Calculated properties

Task: estimate the r2SCAN result for As2Se6Sn3 (P-3, #147).
Answer: Voigt–Reuss–Hill shear modulus 11.34 GPa, Hill-averaged Young's modulus 30.38 GPa, elastic tensor component C11 46.39 GPa, elastic tensor component C12 28.16 GPa, elastic tensor component C13 23.90 GPa and elastic tensor component C33 40.37 GPa

Task: estimate the PBEsol result for ScGaBi2S6 (scandium gallium bismuth sulfide) (Pm, #6) (remark: doubtful).
Answer: average ε_∞ 10.37 and n_avg (long-wavelength limit, mean over directions) 3.220

Task: estimate the LDA result for intermetallic Au2In3Ag (P-4m2, #115).
Answer: mean atomic volume 21.7 Å^3/atom

Task: estimate the MACE-MPA-0 (machine-learned potential) result for Zr3Ti2NbN6 (P3m1).
Answer: mean atomic volume 11.1 Å^3/atom